Calculated properties

r2SCAN+rVV10 run on cubic BaSe in No. 221, absolute temperature 300 K finished: upper cut-off frequency enclosing 50% of the integrated spectral thermal conductivity κ(ω) for 100 nm grains = 53 cm-1, upper cut-off frequency enclosing 90% of the integrated spectral thermal conductivity κ(ω) for 100 nm grains = 103 cm-1
r2SCAN run on tetragonal Ag2MnGeS4 in No. 82, absolute temperature 300 K finished: upper cut-off frequency enclosing 50% of the integrated spectral thermal conductivity κ(ω) for 100 nm grains = 37 cm-1, upper cut-off frequency enclosing 90% of the integrated spectral thermal conductivity κ(ω) for 100 nm grains = 138 cm-1
r2SCAN+rVV10 run on orthorhombic ScInS3 in No. 36, absolute temperature 300 K finished: upper cut-off frequency enclosing 50% of the integrated spectral thermal conductivity κ(ω) for 100 nm grains = 64 cm-1, upper cut-off frequency enclosing 90% of the integrated spectral thermal conductivity κ(ω) for 100 nm grains = 141 cm-1
r2SCAN+U run on orthorhombic Fe3(BO3)2 in No. 58, absolute temperature 300 K finished: upper cut-off frequency enclosing 50% of the integrated spectral thermal conductivity κ(ω) for 100 nm grains = 89 cm-1, upper cut-off frequency enclosing 90% of the integrated spectral thermal conductivity κ(ω) for 100 nm grains = 247 cm-1